Computed values

an isolated pair of neutral P and Kr atoms, lowest electronic state found, relative to the separate atoms / scalar-relativistic LDA (remark: not checked against measurements) / pair potential V(r) at r = 0.2 Å: 10107.5 eV / pair potential V(r) at r = 0.25 Å: 6236.1 eV / pair potential V(r) at r = 0.3 Å: 4050.3 eV / pair potential V(r) at r = 0.35 Å: 2769.5 eV / pair potential V(r) at r = 0.4 Å: 1983.6 eV / pair potential V(r) at r = 0.45 Å: 1469.9 eV
Tc–Rh pair (neutral atoms, isolated), lowest electronic state found, relative to the separate atoms / scalar-relativistic r²SCAN (remark: not checked against measurements; r2SCAN's free Tc atom has a configuration that isn't the lowest in CCSD(T)) / pair potential V(r) at r = 1.6 Å: 5.097 eV / pair potential V(r) at r = 1.8 Å: -0.517 eV / pair potential V(r) at r = 2 Å: -2.644 eV
an isolated pair of neutral Y and Pd atoms, lowest electronic state found, relative to the separate atoms / scalar-relativistic Hartree-Fock (remark: not checked against measurements) / pair potential V(r) at r = 0.3 Å: 10674.4 eV / pair potential V(r) at r = 0.35 Å: 7281.0 eV / pair potential V(r) at r = 0.4 Å: 5147.2 eV / pair potential V(r) at r = 0.45 Å: 3615.2 eV / pair potential V(r) at r = 0.5 Å: 2615.0 eV / pair potential V(r) at r = 0.6 Å: 1483.0 eV
Si–Kr pair (neutral atoms, isolated), lowest electronic state found, relative to the separate atoms / scalar-relativistic PBE0 (remark: not checked against measurements) / pair potential V(r) at r = 0.5 Å: 1044.3 eV / pair potential V(r) at r = 0.6 Å: 592.2 eV / pair potential V(r) at r = 0.7 Å: 353.6 eV / pair potential V(r) at r = 0.8 Å: 227.0 eV / pair potential V(r) at r = 0.9 Å: 153.1 eV / pair potential V(r) at r = 1 Å: 105.8 eV
an isolated pair of neutral He and Cl atoms, lowest electronic state found, relative to the separate atoms / scalar-relativistic LDA (remark: not checked against measurements) / pair potential V(r) at r = 0.25 Å: 577.2 eV / pair potential V(r) at r = 0.3 Å: 409.4 eV / pair potential V(r) at r = 0.35 Å: 296.8 eV / pair potential V(r) at r = 0.4 Å: 217.2 eV / pair potential V(r) at r = 0.45 Å: 159.9 eV / pair potential V(r) at r = 0.5 Å: 118.5 eV
V–Ir pair (neutral atoms, isolated), lowest electronic state found, relative to the separate atoms / scalar-relativistic Hartree-Fock (remark: not checked against measurements) / pair potential V(r) at r = 0.7 Å: 695.6 eV / pair potential V(r) at r = 0.8 Å: 394.9 eV / pair potential V(r) at r = 0.9 Å: 231.1 eV
Y–Pt pair (neutral atoms, isolated), lowest electronic state found, relative to the separate atoms / scalar-relativistic PBE0 (remark: not checked against measurements) / pair potential V(r) at r = 0.35 Å: 10263.9 eV / pair potential V(r) at r = 0.4 Å: 7064.9 eV / pair potential V(r) at r = 0.45 Å: 4955.7 eV / pair potential V(r) at r = 0.5 Å: 3509.3 eV / pair potential V(r) at r = 0.6 Å: 1881.3 eV / pair potential V(r) at r = 0.7 Å: 1088.6 eV
Ti–Co pair (neutral atoms, isolated), lowest electronic state found, relative to the separate atoms / scalar-relativistic PBE0 (remark: not checked against measurements) / pair potential V(r) at r = 1.1 Å: 29.30 eV / pair potential V(r) at r = 1.2 Å: 15.38 eV / pair potential V(r) at r = 1.3 Å: 7.258 eV / pair potential V(r) at r = 1.4 Å: 2.771 eV / pair potential V(r) at r = 1.5 Å: 0.478 eV / pair potential V(r) at r = 1.6 Å: -0.566 eV
Mo–Ag pair (neutral atoms, isolated), lowest electronic state found, relative to the separate atoms / scalar-relativistic MP2 (remark: not checked against measurements; less sure, as one determinant describes the pair poorly) / pair potential V(r) at r = 0.45 Å: 3882.3 eV / pair potential V(r) at r = 1.8 Å: 5.986 eV
Cu–Pt pair (neutral atoms, isolated), lowest electronic state found, relative to the separate atoms / scalar-relativistic r²SCAN (remark: not checked against measurements) / pair potential V(r) at r = 0.8 Å: 445.4 eV / pair potential V(r) at r = 0.9 Å: 265.7 eV
Mn–Hf pair (neutral atoms, isolated), lowest electronic state found, relative to the separate atoms / scalar-relativistic MP2 (remark: not checked against measurements; lacks spin-orbit coupling, which matters here; less sure, as one determinant describes the pair poorly) / pair potential V(r) at r = 1.8 Å: 0.280 eV
Ge–Re pair (neutral atoms, isolated), lowest electronic state found, relative to the separate atoms / scalar-relativistic CCSD(T) (remark: not checked against measurements; lacks spin-orbit coupling, which matters here) / pair potential V(r) at r = 2 Å: -1.468 eV / pair potential V(r) at r = 2.2 Å: -2.371 eV
an isolated pair of neutral N and Br atoms, lowest electronic state found, relative to the separate atoms / scalar-relativistic LDA (remark: not checked against measurements) / pair potential V(r) at r = 0.125 Å: 11481.0 eV / pair potential V(r) at r = 0.15 Å: 8261.6 eV / pair potential V(r) at r = 0.2 Å: 4742.5 eV / pair potential V(r) at r = 0.25 Å: 3037.4 eV / pair potential V(r) at r = 0.3 Å: 2057.3 eV / pair potential V(r) at r = 0.35 Å: 1406.6 eV
Ne–Pb pair (neutral atoms, isolated), lowest electronic state found, relative to the separate atoms / scalar-relativistic ωB97M-V (remark: not checked against measurements; lacks spin-orbit coupling, which matters here) / pair potential V(r) at r = 2.6 Å: 0.091 eV / pair potential V(r) at r = 2.8 Å: 0.018 eV
Na–Tc pair (neutral atoms, isolated), lowest electronic state found, relative to the separate atoms / scalar-relativistic LDA (remark: not checked against measurements) / pair potential V(r) at r = 1.8 Å: 2.496 eV / pair potential V(r) at r = 2 Å: 0.548 eV / pair potential V(r) at r = 2.2 Å: -0.506 eV / pair potential V(r) at r = 2.4 Å: -1.052 eV
an isolated pair of neutral Na and Co atoms, lowest electronic state found, relative to the separate atoms / scalar-relativistic PBE0 (remark: not checked against measurements) / pair potential V(r) at r = 0.15 Å: 10114.9 eV / pair potential V(r) at r = 0.2 Å: 5752.0 eV / pair potential V(r) at r = 0.25 Å: 3624.8 eV / pair potential V(r) at r = 0.3 Å: 2449.1 eV / pair potential V(r) at r = 0.35 Å: 1648.2 eV / pair potential V(r) at r = 0.4 Å: 1132.1 eV
Au–Tl pair (neutral atoms, isolated), lowest electronic state found, relative to the separate atoms / scalar-relativistic Hartree-Fock (remark: not checked against measurements; lacks spin-orbit coupling, which matters here) / pair potential V(r) at r = 1.2 Å: 168.0 eV / pair potential V(r) at r = 1.3 Å: 111.2 eV / pair potential V(r) at r = 1.4 Å: 73.98 eV / pair potential V(r) at r = 1.5 Å: 48.56 eV / pair potential V(r) at r = 1.6 Å: 31.67 eV / pair potential V(r) at r = 1.8 Å: 12.85 eV
Sc–Ba pair (neutral atoms, isolated), lowest electronic state found, relative to the separate atoms / scalar-relativistic MP2 (remark: not checked against measurements) / pair potential V(r) at r = 0.4 Å: 3591.1 eV / pair potential V(r) at r = 0.45 Å: 2623.9 eV / pair potential V(r) at r = 0.5 Å: 1936.0 eV / pair potential V(r) at r = 0.6 Å: 1073.5 eV / pair potential V(r) at r = 0.7 Å: 640.1 eV / pair potential V(r) at r = 0.8 Å: 409.2 eV
P–Ru pair (neutral atoms, isolated), lowest electronic state found, relative to the separate atoms / scalar-relativistic PBE0 (remark: not checked against measurements) / pair potential V(r) at r = 0.5 Å: 1222.5 eV / pair potential V(r) at r = 0.6 Å: 700.3 eV / pair potential V(r) at r = 0.7 Å: 425.7 eV / pair potential V(r) at r = 0.8 Å: 265.3 eV / pair potential V(r) at r = 0.9 Å: 164.4 eV / pair potential V(r) at r = 1 Å: 99.69 eV
Fe–Sr pair (neutral atoms, isolated), lowest electronic state found, relative to the separate atoms / scalar-relativistic r²SCAN (remark: not checked against measurements) / pair potential V(r) at r = 0.6 Å: 906.0 eV / pair potential V(r) at r = 0.7 Å: 528.3 eV / pair potential V(r) at r = 0.8 Å: 300.2 eV / pair potential V(r) at r = 0.9 Å: 173.9 eV / pair potential V(r) at r = 1 Å: 103.9 eV / pair potential V(r) at r = 1.1 Å: 63.48 eV
an isolated pair of neutral K and Pd atoms, lowest electronic state found, relative to the separate atoms / scalar-relativistic MP2 (remark: not checked against measurements) / pair potential V(r) at r = 2.2 Å: -0.538 eV
an isolated pair of neutral H and Ta atoms, lowest electronic state found, relative to the separate atoms / scalar-relativistic CCSD(T) (remark: not checked against measurements) / pair potential V(r) at r = 0.07 Å: 7998.5 eV / pair potential V(r) at r = 0.1 Å: 4559.8 eV / pair potential V(r) at r = 0.125 Å: 3127.5 eV / pair potential V(r) at r = 0.15 Å: 2246.6 eV / pair potential V(r) at r = 0.2 Å: 1252.9 eV / pair potential V(r) at r = 0.25 Å: 757.2 eV
Ar–Y pair (neutral atoms, isolated), lowest electronic state found, relative to the separate atoms / scalar-relativistic PBE0 (remark: not checked against measurements) / pair potential V(r) at r = 3.25 Å: 0.113 eV / pair potential V(r) at r = 3.5 Å: 0.063 eV
In–Tl pair (neutral atoms, isolated), lowest electronic state found, relative to the separate atoms / scalar-relativistic PBE0 (remark: not checked against measurements; lacks spin-orbit coupling, which matters here) / pair potential V(r) at r = 1.2 Å: 144.5 eV / pair potential V(r) at r = 1.3 Å: 94.00 eV / pair potential V(r) at r = 1.4 Å: 61.02 eV / pair potential V(r) at r = 1.5 Å: 39.70 eV / pair potential V(r) at r = 1.6 Å: 25.81 eV / pair potential V(r) at r = 1.8 Å: 10.64 eV
Ti–Ir pair (neutral atoms, isolated), lowest electronic state found, relative to the separate atoms / scalar-relativistic PBE0 (remark: not checked against measurements) / pair potential V(r) at r = 0.3 Å: 9486.9 eV / pair potential V(r) at r = 0.35 Å: 6343.2 eV / pair potential V(r) at r = 0.4 Å: 4338.0 eV / pair potential V(r) at r = 0.45 Å: 3040.0 eV / pair potential V(r) at r = 0.5 Å: 2188.2 eV / pair potential V(r) at r = 0.6 Å: 1204.2 eV
V–Hf pair (neutral atoms, isolated), lowest electronic state found, relative to the separate atoms / scalar-relativistic CCSD(T) (remark: not checked against measurements) / pair potential V(r) at r = 0.8 Å: 357.9 eV / pair potential V(r) at r = 0.9 Å: 207.4 eV
As–Re pair (neutral atoms, isolated), lowest electronic state found, relative to the separate atoms / scalar-relativistic r²SCAN (remark: not checked against measurements; lacks spin-orbit coupling, which matters here) / pair potential V(r) at r = 1.6 Å: 8.988 eV / pair potential V(r) at r = 1.8 Å: 0.515 eV / pair potential V(r) at r = 2 Å: -2.302 eV / pair potential V(r) at r = 2.2 Å: -2.808 eV
Tc–Pb pair (neutral atoms, isolated), lowest electronic state found, relative to the separate atoms / scalar-relativistic ωB97M-V (remark: not checked against measurements) / pair potential V(r) at r = 0.4 Å: 7980.2 eV / pair potential V(r) at r = 0.45 Å: 5573.3 eV / pair potential V(r) at r = 0.5 Å: 4002.8 eV / pair potential V(r) at r = 0.6 Å: 2217.2 eV / pair potential V(r) at r = 0.7 Å: 1289.1 eV / pair potential V(r) at r = 0.8 Å: 763.3 eV
Co–Tl pair (neutral atoms, isolated), lowest electronic state found, relative to the separate atoms / scalar-relativistic CCSD(T) (remark: not checked against measurements; lacks spin-orbit coupling, which matters here) / pair potential V(r) at r = 2.2 Å: -0.394 eV / pair potential V(r) at r = 2.4 Å: -1.029 eV
N–Re pair (neutral atoms, isolated), lowest electronic state found, relative to the separate atoms / scalar-relativistic Hartree-Fock (remark: not checked against measurements; lacks spin-orbit coupling, which matters here) / pair potential V(r) at r = 1.4 Å: 2.822 eV / pair potential V(r) at r = 1.5 Å: 1.048 eV
O–W pair (neutral atoms, isolated), lowest electronic state found, relative to the separate atoms / scalar-relativistic LDA (remark: not checked against measurements; lacks spin-orbit coupling, which matters here) / pair potential V(r) at r = 1.4 Å: -6.083 eV / pair potential V(r) at r = 1.5 Å: -8.301 eV
Li–Re pair (neutral atoms, isolated), lowest electronic state found, relative to the separate atoms / scalar-relativistic r²SCAN (remark: not checked against measurements; lacks spin-orbit coupling, which matters here) / pair potential V(r) at r = 0.7 Å: 122.5 eV / pair potential V(r) at r = 0.8 Å: 74.70 eV / pair potential V(r) at r = 0.9 Å: 46.07 eV / pair potential V(r) at r = 1 Å: 28.69 eV / pair potential V(r) at r = 1.1 Å: 18.27 eV / pair potential V(r) at r = 1.2 Å: 11.96 eV